First-principles data

the reaction SiHCl3* → SiCl3* + H* on Si-terminated PtSi(011) (axes b < a < c) precovered with 3.8 PF3 per nm², 1.58 nm² cell | rev-vdW-DF2 (remark: the layer has a lower arrangement that the search missed) | Si-H distance in the transition state (breaking bond): 1.63 Å | magnitude of the transition state's imaginary frequency (rigid slab): 157 cm-1 | net Bader charge on the adsorbate in the transition state: -0.21 e | zero-point correction to the forward barrier: -0.09 eV
SiHBr3* ⟶ SiBr3* + H* on the Si-terminated ZrSi2(021) surface (c < a < b) | rev-vdW-DF2 | Si-H distance in the transition state (breaking bond): 1.58 Å | magnitude of the transition state's imaginary frequency (rigid slab): 128 cm-1 | net Bader charge on the adsorbate in the transition state: -0.22 e | zero-point correction to the forward barrier: -0.03 eV
the reaction SiH3Cl* → SiH2Cl* + H* on Si-terminated Mo3Si(110) precovered with 7.4 Br per nm², 1.35 nm² cell | rev-vdW-DF2 (remark: the layer rearranges into a higher form than its reference, and a lower one may exist) | Si-H distance in the transition state (breaking bond): 2.07 Å | magnitude of the transition state's imaginary frequency (rigid slab): 410 cm-1 | net Bader charge on the adsorbate in the transition state: -0.36 e | zero-point correction to the forward barrier: -0.06 eV
surface reaction SiH3Cl* → SiH2Cl* + H* on silicon-terminated tetragonal WSi2(112) precovered with 4.8 CH3/nm², 1.24 nm² cell | rev-vdW-DF2 (remark: the surface itself rearranges; the layer rearranges into a higher form than its reference, and a lower one may exist) | Si-H distance in the transition state (breaking bond): 1.81 Å | magnitude of the transition state's imaginary frequency (rigid slab): 666 cm-1 | net Bader charge on the adsorbate in the transition state: -0.36 e | zero-point correction to the forward barrier: -0.12 eV
surface reaction SiH3Cl* → SiH2Cl* + H* on silicon-terminated tetragonal MoSi2(112) precovered with 9.7 CO/nm², 1.24 nm² cell | rev-vdW-DF2 (remark: the layer has a lower arrangement that the search missed; the surface itself rearranges; counts from the reactant's rearranged layer; the top may be too high, as its layer is in a higher form than the reactant's; may include a further rebuilding of the surface) | Si-H distance in the transition state (breaking bond): 1.74 Å | magnitude of the transition state's imaginary frequency (rigid slab): 73 cm-1 | net Bader charge on the adsorbate in the transition state: -0.18 e | zero-point correction to the forward barrier: -0.03 eV